Task: estimate the DFT-PBEsol result for wurtzite AlN with Zn on 8.33% of the cation sites and Ta on 4.17% of the cation sites (stress-free, one quasi-random Al42Zn4Ta2N48 cell, uniform polarization reversal through the layered hexagonal structure) (remark: not checked against measurements).
Answer: switching barrier 179.8 meV per formula unit, energy of the reversed state relative to the start, with the dopants left in place 1.7 meV per formula unit and spontaneous polarization (half the charge switched along c) 131.3 μC/cm²

Q: What does r2SCAN with HSE06 band edges give for interstitial Ti in ScAl7N8 (space group Cm) (an ordered alloy, in the growth that favours it most, with chemical potentials relative to the elements of -0.99 eV for Ti) (remark: a lower state may be missing; the host itself is unstable; the chemical potentials are unsure; an unsure finite-size correction; not checked against measurements)?
A: The formation energy with Fermi level at valence band top (charge +4) is -4.50 eV, the formation energy with Fermi level at valence band top (charge +3) is -3.06 eV and the formation energy with Fermi level at valence band top (charge -4) is 29.12 eV.

Task: estimate the hybrid DFT (HSE06) result for Mn_Hf point defect in suspended monolayer 1T-HfSe2 (remark: a hybrid suits the metal reservoir poorly; a lower bound, as the guest's own compounds aren't counted; not checked against measurements).
Answer: formation energy when neutral (Hf-rich, with Mn from α-Mn) 3.18 eV and formation energy when neutral (Se-rich, with Mn from α-Mn) -1.47 eV

Task: estimate the r2SCAN+rVV10 result for the Cr interstitial in cadmoselite (cadmium selenide).
Answer: distance from the Cr atom to its nearest neighbour, Se (charge +2) 2.70 Å and distance from the Cr atom to its nearest neighbour, Se (charge +1) 2.82 Å

Task: estimate the r2SCAN+rVV10 result for Ge(100)-(2×1), with one Cl on each dimer atom (remark: a thin slab's edges, which may be those of its other face).
Answer: valence band maximum relative to the vacuum level -6.38 eV and conduction band minimum relative to the vacuum level -5.09 eV

Task: estimate the DFT (r2SCAN) result for an O vacancy near the interface of amorphous Al2O3 on amorphous InGaZn4O7 (0.7 Å into the amorphous Al2O3 from interface 1, at a site bonded to 2 Al + 1 Zn) (remark: one site in one model; shallow levels aren't counted; includes a wider rearrangement of the stack; a lower structure may be missing).
Answer: stable charge across the gap of amorphous InGaZn4O7 2 e

Q: What does r2SCAN+rVV10 give for tetragonal P42/nmc Hf0.5Zr0.5O2 (+1% biaxial strain relative to the polar phase's (101) plane, lowest-energy orientation for this phase, one Hf16Zr16O64 SQS cell)?
A: The volume per cation site is 33.52 Å³ and the mean in-plane stress (positive if tensile) is 2.0 GPa.

Q: What does hybrid DFT (HSE06) give for N_i in an m-HfO2(010) stack between TiN(001) electrodes with 7.5 O/nm² in excess (outer atomic plane of the electrode at interface 1, 9.4·10¹³ per square centimeter) (remark: one site in one model; only its sign was checked against measurements)?
A: The shift of the electron barrier (positive if the effective work function rises) is 0.10 eV.

Task: estimate the DFT-PBEsol result for Al–Sc vacancy pair in ScAl2 (space group Fd-3m) (remark: the same calculation in r2SCAN missed its lab check on diffusion in compounds).
Answer: migration barrier 0.81 eV and activation energy of diffusion, formation plus migration (stoichiometric crystal at 300 °C) 4.23 eV

Q: What does r2SCAN on r2SCAN+rVV10 geometries give for one He atom in amorphous SiCN:H with a hydrogen content of 21 at.% (simulation cell Si46N32C26H28) (at the limiting constriction of one cell, ringed by 9 Si, 4 C and 5 N atoms, centre 1.49 Å from the nearest atom of the unperturbed matrix, nearest contact He–H at 1.72 Å) (remark: not checked against measurements; the glass is a bond-switching model)?
A: The barrier to permeation (highest point of the easiest path through the glass, relative to the free gas) is 0.67 eV and the barrier to diffusion (highest point of the easiest path through the glass, relative to the lowest site) is 0.64 eV.

Task: estimate the B3LYP-D4/C-PCM result for the aqueous oxidation of the Si-H bond of Si(SiH3)2F-H (a cluster model of silicon) by H2O2 with HF (extra explicit H2O: 3, etchant: 1 M and preassociated, oxidation: single-step) (remark: this method missed its lab check).
Answer: Gibbs energy rise at 25 °C (between the two points that set ωB97M-V's barrier) 89.4 kJ/mol

Q: What does RPBE at r2SCAN's lattice give for Se on a lattice site complexed with the H interstitial in diamond cubic silicon (charge +1, C3v symmetry, local vibrational mode: the highest of 2, mainly a stretch of Si-H)?
A: The harmonic wavenumber (64-site cell, one k-point) is 1836 cm-1.

Task: estimate the B2GP-PLYP-D3(BJ)//ωB97X-D3(BJ) result for gaseous Ni(N2) (name: (dinitrogen)nickel) (remark: not checked against measurements; the double hybrid and the other functionals disagree).
Answer: vertical electron affinity -0.75 eV and adiabatic electron affinity (the anion is in loosely held pieces) -0.45 eV

Q: What does transition-state theory on rev-vdW-DF2 give for a Rh monomer on bare RuAl(110) (remark: the same calculation in r2SCAN+rVV10 missed its lab check on barriers)?
A: The rate per path of hopping in the easiest direction (25 °C) is 8200 s⁻¹, the rate per path of hopping in the easiest direction (100 °C) is 350000 s⁻¹, the rate per path of hopping in the easiest direction (250 °C) is 2.5e+07 s⁻¹ and the rate per path of hopping in the easiest direction (400 °C) is 2.7e+08 s⁻¹.

Task: estimate the DFT-PBEsol result for lutetium-doped wurtzite GaN (16.7% of cation sites) ((0001) film, biaxial strain ε = -3%, one quasi-random cation arrangement in a Ga40Lu8N48 cell) (remark: not checked against measurements).
Answer: lattice constant a 3.171 Å and lattice constant c 5.359 Å

Q: What does DFT (r2SCAN) give for F substituting for O complexed with the H interstitial in baddeleyite-type hafnium oxide (at the O site with 4 Hf neighbors (average distance 2.20 Å), spin moment 1 μB in the -1 charge state and 0 μB in the -2 charge state, with the -1 charge state in a metastable structure) (remark: it has rearranged away from the named sites; one charge is never the lowest (negative U); such barriers missed their lab check, and real ones can be far lower)?
A: The classical capture barrier from the configuration-coordinate curves (electron capture at charge -1) is 0.13 eV.

Task: estimate the ωB97X-D3(BJ) result for gaseous Mo(CO) (name: carbonylmolybdenum).
Answer: harmonic wavenumber (mode 1 of 4 in ascending order) 340 cm-1, harmonic wavenumber (mode 2 of 4 in ascending order) 359 cm-1, harmonic wavenumber (mode 3 of 4 in ascending order) 483 cm-1 and harmonic wavenumber (mode 4 of 4 in ascending order) 1989 cm-1

Q: What does r2SCAN+SOC give for La3ZrSb5 (space group P63/mcm) (r2SCAN structure) (remark: without dispersion, so weakly bound layers or chains may lie too far apart)?
A: The ballistic conductance per area (across the (0001) plane) is 0.276 ×10¹⁵ S/m², the ballistic conductance per area (across the (10-10) plane) is 0.100 ×10¹⁵ S/m², the ballistic conductance per area (across the (11-20) plane) is 0.103 ×10¹⁵ S/m² and the ballistic conductance per area (across the (10-11) plane) is 0.238 ×10¹⁵ S/m².

Q: What does r2SCAN-D4//PBE0-D3(BJ) give for the gas-phase reaction [Ga(tBu)3]2 → 2 Ga(tBu)3 (remark: the dimer is a loose pair)?
A: The dissociation enthalpy at 298 K is 36.3 kJ/mol.

Task: estimate the ωB97M-V//ωB97X-D3(BJ) result for gaseous RuH(CO) (name: carbonylhydridoruthenium).
Answer: Ru 4d share of the orbital emptied by vertical ionization 100 % and root-mean-square radius of the orbital emptied by vertical ionization 1.0 Å

Q: What does DFT (r2SCAN) give for an O atom (bonded to 2 In and 1 Ga; 1.94 Å from the defect) at interstitial H (charge -1; as a hydroxyl; nearest metals In at 2.7 Å, In at 2.7 Å, In at 2.9 Å, In at 3.0 Å and Ga at 3.0 Å) in amorphous phase of In-Ga-Zn-O with 3:1:1 cation stoichiometry (remark: such values missed their lab check; a learned potential made the glass; metals trap two of the electrons, and in HSE06 such forms are almost never as stable as charge +1; the sign means little, as η is near 1)?
A: The quadrupole coupling C_Q of ¹⁷O is -2.97 MHz and the field-gradient asymmetry η is 0.95.

Q: What does rev-vdW-DF2 give for cyclo[C(C(C)(CH3))CHCHC(CH)CHCH]_ad → cyclo[C(C(C)(CH3))CHCHC(C)CHCH]_ad + H_ad on the (10-11) surface of Ru (remark: this method missed its lab check)?
A: The activation barrier from the adsorbed reactant is 0.59 eV.

Task: estimate the RPBE result for Co at the coincidence boundary between Ru (0001) and WC-prototype TaN (0001) terminated by Ta (1.01 nm² of interface per solute atom, surface cell ratio 16:13, relative rotation 13.9°, residual TaN strain 2.2% / 2.2%) (remark: the same calculation in r2SCAN missed its lab check; an idealized interface, with no sites tried inside the TaN; the conductor would break within itself first).
Answer: Rice-Wang change in the work of separation per solute atom (negative if embrittling) (solute on the Ru fracture surface) 0.26 eV

Task: estimate the r2SCAN+rVV10 result for the reaction N-H* + B2H6 → N-B2H5* + H2 (first ligand exchange) on β-Si3N4 (0001) surface with NH2 and NH densities of 6.0 and 6.0 nm⁻², respectively (lateral cell area of 1.50 nm²) (remark: other bonds change too).
Answer: zero-point correction to the reaction energy (from the separated reactants to the separated products) -0.18 eV

Q: What does r2SCAN+rVV10//rev-vdW-DF2 give for Mo((CH3)3CN)2(HN(CH3)2)(N(CH3)2)(NH2) adsorbed on Mo/N-terminated β-Mo2N(001) (remark: the same calculation in rev-vdW-DF2 missed its lab check; some starts fell apart, so it may be short-lived)?
A: The formation energy (against Mo(s), CH4(g), NH3(g) and H2(g)) is 5.35 eV.

Task: estimate the r2SCAN+rVV10 result for non-polar Pbcn-phase HfO2:Sn (3.12% cation-site substitution) with uncompensated vacancies on 1.56% of the O sites (zero pressure, one Hf31SnO63 SQS).
Answer: effective coordination number of Sn 4.5, mean bond length of Sn 2.207 Å, effective coordination number of Hf 5.8, mean bond length of Hf 2.078 Å, effective coordination number of O 2.9 and mean bond length of O 2.080 Å

Task: estimate the transition-state theory on rev-vdW-DF2//r2SCAN+rVV10 result for bis(ethylcyclopentadienyl)ruthenium adsorbed on a full inhibitor layer of trimethoxy(phenyl)silane (bound by SiPh(OMe)3 + H* → SiC8H11O2* + CH4O; 2.1 per nm²), less one molecule per cell, on amorphous SiO2 with 4.1 OH per nm² (1.45 nm² cell, gas at 10 Pa) (remark: not checked against measurements; one patch of a glass that a learned potential made; the reference layer relaxed to a lower form; the slab has a lower form; with estimated vibrations).
Answer: log10 of the equilibrium fractional coverage by the intact molecule, ignoring reactions (250 °C) -6.9

Q: What does rev-vdW-DF2 give for 5L-WS2 in the AbA/BaB/AcA/CbC/BcB stacking configuration (sites labeled bottom to top, uppercase for anions and lowercase for cations) (remark: not checked against measurements)?
A: The calculated band gap is 1.04 eV.

Q: What does hybrid DFT (HSE06) give for a Ga vacancy with added H near the interface of amorphous HfO2 on amorphous InGa3Zn2O8 (z = 3.0 Å into amorphous InGa3Zn2O8, with z = 0 at interface 1) (remark: one site in one model; includes a wider rearrangement of the stack; the passivant doesn't stay bonded at the defect; its depth differs with its charge; not checked against measurements)?
A: The binding energy (positive if bound) relative to a free H atom (Fermi level at mid-gap of amorphous InGa3Zn2O8) is 4.48 eV.

Task: estimate the ωB97M-V//ωB97X-D3(BJ) result for gaseous Co(OAc)⁻ (quartet, rearranged, anion of: (acetato)cobalt) (remark: the doublet is spin-contaminated, so the true gap may differ much).
Answer: electronic energy of the doublet relative to the quartet 0.52 eV

Task: estimate the LAK on r2SCAN geometries result for an O atom (bonded to 1 In, 1 Ga and 1 Zn; 3.25 Å from the defect) at interstitial H (charge -1; as a hydroxyl; nearest metals In at 2.6 Å, In at 2.6 Å, In at 2.7 Å, Ga at 2.8 Å and In at 2.8 Å) in amorphous phase of In-Ga-Zn-O with 2:2:1 cation stoichiometry (remark: such values missed their lab check; a learned potential made the glass; it may ionize in a larger cell; metals trap two of the electrons, and in HSE06 such forms are almost never as stable as charge +1).
Answer: quadrupole coupling C_Q of ¹⁷O 3.74 MHz

Task: estimate the rev-vdW-DF2 result for the reaction COH* → OH* + C* on the Si-terminated tetragonal WSi2(112) surface (remark: the surface itself rearranges).
Answer: C-O distance in the transition state (breaking bond) 1.73 Å, magnitude of the transition state's imaginary frequency (rigid slab) 368 cm-1, net Bader charge on the adsorbate in the transition state -2.00 e and zero-point correction to the forward barrier -0.04 eV